First-principles data

Compound	Case	Method	Remark	Result
free-standing (112) slab of tetragonal (P42/nmc) HfO<sub>2</sub> with 8 cation layers	top and bottom surfaces each with 1 O swapped for as many NH per 36 Å², Miller indices of the 3.6 × 3.6 × 5.2 Å cell	r2SCAN+rVV10	not checked against measurements; it may have no barrier to the lower form; only metastable	mean bond length in cation layer 1 (counted from the surface, mean of both faces) 2.122 Å; mean bond length in cation layer 2 (counted from the surface, mean of both faces) 2.104 Å; mean bond length in cation layer 3 (counted from the surface, mean of both faces) 2.157 Å; mean bond length in cation layer 4 (counted from the surface, mean of both faces) 2.125 Å
slab model of the monoclinic Hf<sub>0.5</sub>Zr<sub>0.5</sub>O<sub>2</sub> (-111) surface (P21/c, free-standing, 5 cation layers)	Hf/Zr/Hf/Zr plane sequence, 1 O replaced per side per 44 Å² cell, with 2 F for every O removed	r2SCAN+rVV10	not checked against measurements	mean bond length in cation layer 1 (counted from the face with the higher vacuum level) 2.124 Å; mean bond length in cation layer 2 (counted from the face with the higher vacuum level) 2.136 Å; mean bond length in cation layer 3 (counted from the face with the higher vacuum level) 2.134 Å; mean bond length in cation layer 4 (counted from the face with the higher vacuum level) 2.135 Å; mean bond length in cation layer 5 (counted from the face with the higher vacuum level) 2.130 Å
free-standing ZrO<sub>2</sub> slab (parent phase: polar orthorhombic Pca21, orientation: (111), cation layers: 5)	top and bottom surfaces each with 1 adsorbed NH<sub>3</sub> per 46 Å² cell, polar direction c	r2SCAN+rVV10	not checked against measurements	mean bond length in cation layer 1 (counted from the polarization's positive face) 2.124 Å; mean bond length in cation layer 2 (counted from the polarization's positive face) 2.138 Å; mean bond length in cation layer 3 (counted from the polarization's positive face) 2.137 Å; mean bond length in cation layer 4 (counted from the polarization's positive face) 2.139 Å; mean bond length in cation layer 5 (counted from the polarization's positive face) 2.137 Å